r²SCAN run on β-MoO3 (space group P21/c), (10-2) surface finished: surface energy σ = 0.31 J m⁻²